PET-OMat-S (machine-learned potential) run on Mo3 W1 (No. 67) finished: Hill shear modulus = 118.3 GPa, VRH-averaged elastic modulus E = 307.8 GPa
AM05 run on Cl3 I3 K2 Re1 (No. 42) finished: maximum site-projected spin moment = 2.316 Bohr magnetons
PET-OMat-S (machine-learned potential) run on Ag1 Co1 (No. 194), (10-10) face, film thickness 4.6 Å (remark: doubtful) finished: surface energy γ = 0.9 J/m²
GGA-PBEsol run on Co1 Fe4 (No. 166), (10-11) face, film thickness 4.2 Å (remark: doubtful) finished: average nearest-neighbor distance = 2.076 angstrom, separation of the film's two opposite outermost atomic planes = 2.735 angstrom, shortest interatomic distance d_min = 2.014 angstrom
LDA run on Hf3 S5 Te1 (No. 8), freestanding sheet, 1L (remark: doubtful: it includes the strain energy of another functional's geometry) finished: formation enthalpy = -1.5 eV atom⁻¹
GGA-PBE run on Ga2 O4 Zn1 (No. 141), manganese replacing zinc (Mn_Zn), substituted fraction x = 1/4 finished: net spin magnetic moment per cell = 5 Bohr magnetons, maximum site-projected spin moment = 4.275 Bohr magnetons
SCAN run on SrPdPtAs2 (Cmme), Ag substituting for Pt, 1 in 6 (remark: doubtful: it includes the strain energy of another functional's geometry) finished: energy of substitution = 1.5 eV
r²SCAN run on ZrSnS2Se2 (Pm), sheet, 2 layers (remark: doubtful: the smearing may have much effect on the result) finished: electron affinity χ = 6.4 eV
r²SCAN run on Nb1 P2 Ta1 (No. 7) finished: a = 4.710 angstrom, lattice parameter b = 4.710 angstrom, c = 6.183 angstrom, theoretical density = 8.794 g/cm3, average nearest-neighbor distance = 2.533 angstrom, conventional-cell β = 112.4 deg
r2SCAN+rVV10 run on Pd1 S2 Se4 Ta2 (No. 8), freestanding sheet, 1L finished: electronic DOS in a window of about ±0.2 eV centered on the Fermi energy = 0.122 states/eV per atom
PW91 run on Nb1 S2 Se2 V1, freestanding sheet finished: electronic DOS in a window of about ±0.4 eV centered on the Fermi energy = 0.585 states/eV per atom, spin polarization near the Fermi level = 23.59 %, maximum site-projected spin moment = 1.030 Bohr magnetons
PET-OMAD-S (machine-learned potential) run on As4 S3 Se3, neutral selenium monovacancy (V_Se) (site 3 of 3) in a sheet, supercell size: 30 atoms, reference: pure elements finished: defect formation enthalpy ΔH_f = 1.1 eV
r²SCAN run on S1 Se1 Sn1 (No. 109), indium replacing tin (In_Sn), substituted fraction x = 1/8 finished: c = 10.74 angstrom, average bond length at the dopant site (6 nearest neighbors) = 2.703 angstrom, atomic volume change ΔΩ/Ω_0 = -0.207 %
PBEsol+D3(BJ) run on Ag1 Au1 (No. 187), (11-20) face, film thickness 7.3 Å (remark: doubtful) finished: electronic DOS in a window of about ±0.2 eV centered on the Fermi energy = 0.359 states/eV per atom
GGA-PBEsol run on C1 N1 Ta1 Ti1 (No. 160) finished: formation enthalpy = -1.2 eV atom⁻¹
HSE06@PBE run on F4 Mg1 Zn1 (No. 65), (100) face, film thickness 9.7 Å finished: theoretical band gap = 6.9 eV
r²SCAN run on Hf2 O6 Th1 (No. 162), nitrogen replacing oxygen (N_O), doped with 5.56% nitrogen finished: a = 5.458 angstrom, c = 4.955 angstrom, average bond length at the dopant site (3 nearest neighbors) = 2.248 angstrom, atomic volume change ΔΩ/Ω_0 = 0.706 %
LDA run on Al1 Hf1 Ni1 (No. 189) finished: electronic DOS in a window of about ±0.4 eV centered on the Fermi energy = 0.480 states/eV per atom
PBE+D3(BJ) run on tetragonal AgGaS2, (110) face, film thickness 18.0 Å (remark: doubtful: it includes the strain energy of another functional's geometry) finished: surface energy γ = 0.6 J/m²
rev-vdW-DF2 run on Hf1 Se2 Te2 W1 (No. 187), antimony replacing tellurium (Sb_Te), substituted fraction x = 1/8 (remark: doubtful: the cells may differ in a second way, such as a distortion that only some of them made, so their differences needn't come from the stated change) finished: electronic DOS in a window of about ±0.4 eV centered on the Fermi energy = 0.452 states/eV per atom
PET-MAD-S 1.6+D3(BJ) (machine-learned potential) run on Hf1 Pt1 Se4 (No. 12) finished: formation enthalpy = -1.0 eV atom⁻¹
r2SCAN+rVV10 run on TlBS3 (P21/c) finished: theoretical band gap = 1.9 eV
optB88-vdW run on As1 Ni1 Si1 (No. 216) finished: electronic DOS in a window of about ±0.4 eV centered on the Fermi energy = 0.513 states/eV per atom
optB88-vdW run on Hf1 O4 Sn1, thin film exposing the (010) face, approximately 7 Å in thickness, {100}-oriented with respect to the parent tetragonal axes finished: electron affinity χ = 5.9 eV